| crystal | space group | system | method | remark | Si-29 contact hyperfine constant [MHz] | axial component b of the ²⁹Si hyperfine tensor (A∥ = a + 2b) [MHz] |
|---|---|---|---|---|---|---|
| 4H-SiC | P63mc | Au on the Si site, 4H polytype, charge -1, spin 1, on the hexagonal site of Si, about Cs symmetry, nucleus: Si with 4 C at 1.83 to 1.89 Å, 3.16 Å from the atom with the most spin, mean of 2 alike | hybrid DFT (HSE06) | the ground state is unsure; the isotropic part lacks core polarization | 9.10 | 0.20 |